First-principles data

Compound & System & Theory & Remark & Result \\
\hline
amorphous In-Ga-Zn oxide (In:Ga:Zn = 2:2:1) & O atom (bonded to 2 Ga and 1 Zn; 3.47 Å from the defect) at interstitial H (charge +1; as a hydroxyl; nearest metals Ga at 2.3 Å, Zn at 2.6 Å, Ga at 2.9 Å, In at 3.1 Å and Ga at 3.2 Å) & HSE06 on r²SCAN geometries & such values missed their lab check; a learned potential made the glass; includes a lasting rearrangement of the glass; the sign means little, as η is near 1 & quadrupole coupling C_Q of ¹⁷O 5.44 MHz \\
amorphous-phase InGaZnO$_4$ & O atom (bonded to 1 In and 2 Zn; 3.81 Å from the defect) at an O vacancy holding one H (charge -1; as H on metal; the missing O was bonded to 2 Ga and 1 Zn; nearest metals Zn at 1.6 Å, Ga at 1.8 Å, Ga at 1.9 Å, Zn at 3.2 Å and In at 3.3 Å) & HSE06 on r²SCAN geometries & such values missed their lab check; a learned potential made the glass; it may ionize in a larger cell; metals trap two of the electrons, and in HSE06 such forms are almost never as stable as charge +1 & quadrupole coupling C_Q of ¹⁷O 2.74 MHz \\
amorphous Ga2O3 & O atom (bonded to 2 Ga; to 3 Ga without the defect; 1.59 Å from the defect) at interstitial H (charge -1; as a hydroxyl; nearest metals Ga at 2.2 Å, Ga at 2.7 Å, Ga at 3.0 Å, Ga at 3.2 Å and Ga at 3.3 Å) & HSE06 on r²SCAN geometries & such values missed their lab check; a learned potential made the glass; metals trap two of the electrons, and in HSE06 such forms are almost never as stable as charge +1; includes a lasting rearrangement of the glass & quadrupole coupling C_Q of ¹⁷O 4.64 MHz \\
amorphous In-Ga-Zn-O (In:Ga:Zn = 3:1:2) & O atom (bonded to 3 In and 1 Ga; 2.98 Å from the defect) at interstitial H (charge -1; as H on metal; nearest metals Ga at 1.7 Å, In at 1.9 Å, Zn at 2.2 Å, Ga at 3.0 Å and In at 3.4 Å) & r2SCAN meta-GGA & such values missed their lab check; a learned potential made the glass; the structure isn't a minimum in HSE06; usually not the lowest form at this charge & quadrupole coupling C_Q of ¹⁷O 2.84 MHz; field-gradient asymmetry η 0.44 \\